DFT results

[DFT-PBEsol] ZnPdTiHf [P4/mmm, no. 123], 2 + 2 superlattice: mean density of states in a window of roughly ±0.4 eV centred on EF = 0.946 states/eV per atom
[rev-vdW-DF2] CdBr2 (cadmium(II) bromide), freestanding sheet, two layers, parallel, Br over Cd: ionization potential = 7.35 eV
[revTPSS] Ni2PtPdCo2Fe2 [Pmmm, no. 47], 1 + 1 superlattice: magnetic moment per atom = 1.42 Bohr magnetons per atom
[SevenNet-l3i5 (machine-learned potential)] Zn2SeTe [Pmn21, no. 31]: E_form = -0.57 eV atom⁻¹
[DFT (r2SCAN)] NbS2 (niobium disulphide), freestanding sheet: WF = 6.19 eV
[LAK] PbSn [P4/mmm, no. 123], 1 + 1 superlattice (remark: doubtful: the k-mesh, or the interpolation on it, may be too coarse): mean density of states in a window of roughly ±0.4 eV centred on EF = 0.485 states/eV per atom
[PW91] W3Nb [R-3m, no. 166] (remark: doubtful: it includes the strain energy of another functional's geometry): E_form = -0.06 eV atom⁻¹
[MACE-MPA-0 (machine-learned potential)] Ti2AgCu [P4mm]: E_form = -0.07 eV atom⁻¹
[DFT-PBE] SnP (tin monophosphide) [P-3m1, no. 164]: lattice parameter along the a axis = 4.164 Å, c = 6.959 Å, D_calc = 4.758 g/cc, mean NN distance = 2.443 Å, average distance d_avg from Sn to the 3 nearest atoms = 2.693 Å; vs experiment: a = 4.392, c = 6.04 Å (hexagonal); SnP (hexagonal): density = 4.98 g/cm³ (298 K)
[revTPSS] Co2CaSrO4 [P4/mmm, no. 123], 1 + 1 superlattice: magnetic moment per atom = 0.50 Bohr magnetons per atom
[hybrid DFT (HSE06)] PbSe (lead(II) selenide), freestanding sheet, two layers, turned 180°, Pb over Pb: calculated lowest direct bandgap = 0.906 eV
[RPBE] WSeTe, freestanding sheet, two layers, turned 180°, Se over Te (remark: doubtful): ionization potential = 3.86 eV